formula & theory & remark & result \\
\hline
cubic ThO₂(111) deposited on cubic CaS(100) & r2SCAN+rVV10 & - & work of separation 0.531 J/m2; minimum distance across the interface d_min 2.53 Å; interfacial dipole shift -0.0931 eV \\
cubic Pt(110) deposited on cubic PrH₂(110), fit 2 & r2SCAN+rVV10 & - & work of separation 3.89 J/m2; minimum distance across the interface d_min 1.62 Å; ΔΦ (Pt relative to PrH₂) 3.61 eV \\
rhombohedral Ge₄As₂Te₇(0001)/monoclinic TaON(100) interface & r2SCAN+rVV10 with HSE06 band edges & - & ΔEv (Ge₄As₂Te₇ relative to TaON) 2.62 eV; ΔEc (Ge₄As₂Te₇ relative to TaON) -0.292 eV \\
cubic ScPtSb(110)/monoclinic LuNbO₄(110) interface & r2SCAN+rVV10 with HSE06 band edges & - & ΔEv (ScPtSb relative to LuNbO₄) 4.25 eV; ΔEc (ScPtSb relative to LuNbO₄) -0.171 eV \\
tetragonal In(101) deposited on cubic YbIn(111), fit 3 & r2SCAN+rVV10 & - & work of separation 1.59 J/m2; minimum distance across the interface d_min 3.09 Å; ΔΦ (In relative to YbIn) 1.42 eV \\
PtSeTe on WTeS & r2SCAN+rVV10 with HSE06 band edges & - & ΔEc (PtSeTe relative to WTeS) 0.558 eV \\
trigonal Ba₃MgNb₂O₉(011̄1)/tetragonal AlGaAs₂(001) [zincblende (100)] interface, fit 3 & r2SCAN+rVV10 with HSE06 band edges & - & ΔEv (Ba₃MgNb₂O₉ relative to AlGaAs₂) -2.74 eV; ΔEc (Ba₃MgNb₂O₉ relative to AlGaAs₂) -0.230 eV \\
P6/mmm CoSn(10-10) on Fm-3m CaO(100) & r2SCAN+rVV10 & - & minimum distance across the interface d_min 1.88 Å; interfacial dipole shift 2.20 eV \\
Fd-3m Si(110) on Pm-3m LaAlO3(110), fit 2 & r2SCAN+rVV10 & - & work of separation 1.70 J/m2; minimum distance across the interface d_min 1.70 Å; interfacial dipole shift 2.29 eV \\
C2/m Y2Si2O7(110) on R-3c Al6Ge5(11-20) & r2SCAN+rVV10 with HSE06 band edges & - & ΔEv (Y₂Si₂O₇ relative to Al₆Ge₅) -4.69 eV; ΔEc (Y₂Si₂O₇ relative to Al₆Ge₅) 1.12 eV \\
cubic GaP(111)B/cubic C(111) interface & r2SCAN+rVV10 with HSE06 band edges & - & ΔEv (GaP relative to C) 0.460 eV; ΔEc (GaP relative to C) -2.63 eV \\
hexagonal AgCoO₂(101̄0) deposited on cubic SiGe(110) & r2SCAN+rVV10 & - & work of separation 1.79 J/m2; minimum distance across the interface d_min 1.70 Å; interfacial dipole shift 0.175 eV \\
orthorhombic PdSi(101) deposited on monoclinic Ni₃Sn₄(100), fit 3 & r2SCAN+rVV10 & - & minimum distance across the interface d_min 2.17 Å \\
hexagonal CdS(101̄0) deposited on rhombohedral RbPrSe₂(101̄4) & r2SCAN+rVV10 & - & work of separation 0.523 J/m2; minimum distance across the interface d_min 2.66 Å; interfacial dipole shift 1.19 eV \\
C2/m NbSb2(001) on I-42d CdSnP2(110) & r2SCAN+rVV10 & this method failed a lab check: work of separation & work of separation 2.23 J/m2 \\
cubic MgO(100) deposited on tetragonal AlInAs₂(001) [zincblende (100)] & r2SCAN+rVV10 & - & work of separation 0.650 J/m2; minimum distance across the interface d_min 2.30 Å; interfacial dipole shift -1.32 eV \\
cubic Ag₂MoO₄(110)/cubic Si(110) interface & r2SCAN+rVV10 with HSE06 band edges & - & ΔEv (Ag₂MoO₄ relative to Si) -1.01 eV; ΔEc (Ag₂MoO₄ relative to Si) 1.37 eV \\
tetragonal Cu₂S(100) deposited on cubic Ge(110), fit 3 & r2SCAN+rVV10 & - & work of separation 0.884 J/m2; minimum distance across the interface d_min 2.37 Å; interfacial dipole shift 0.424 eV \\
Al₂O₃ covered by Ca & DFT-r2SCAN & a learned potential made the glass & Φm,vac (separated metal slab) 2.81 eV \\
Fm-3m TiN(100) on P-4m2 InGaP2(100) [zincblende (110)] & r2SCAN+rVV10 & this method failed a lab check: work of separation & work of separation 0.907 J/m2 \\
tetragonal NbIr(101) deposited on cubic Mg₂GeO₄(111) & r2SCAN+rVV10 & - & minimum distance across the interface d_min 2.13 Å; interfacial dipole shift -0.549 eV \\
orthorhombic PtSi(100) deposited on cubic Rh(111) & r2SCAN+rVV10 & - & work of separation 4.12 J/m2; minimum distance across the interface d_min 2.22 Å; ΔΦ (PtSi relative to Rh) -0.0706 eV \\
Ga₀.₂₅Al₀.₇₅N/Ga₀.₁₈₇₅Al₀.₈₁₂₅N interface, pseudomorphic on GaN(0001) & HSE06 + SOC & - & ΔEc (Ga0.1875Al0.8125N relative to Ga0.25Al0.75N) 0.100 eV; theoretical energy gap of Ga0.25Al0.75N 4.54 eV; theoretical energy gap of Ga0.1875Al0.8125N 4.67 eV \\
cubic PbF₂(111) deposited on monoclinic HfS₃(001), fit 2 & r2SCAN+rVV10 & - & work of separation 0.327 J/m2; minimum distance across the interface d_min 3.20 Å; interfacial dipole shift 0.379 eV \\